Calculated properties

| compound | system | functional | remark | energy of the highest point on the proposed path relative to the adsorbed reactant [eV] |
|---|---|---|---|---|
| reaction MoCp2Cl2* → MoCpCl2* + (Cp)* on Mo(110) precovered with 5.7 CH3 per nm² | cell cross-section 1.75 nm^2 | r2SCAN+rVV10//rev-vdW-DF2 | the same calculation in rev-vdW-DF2 missed its lab check on clean surfaces' barriers; an adsorbed state may be short-lived; no saddle, and the path may rise further | 0.56 |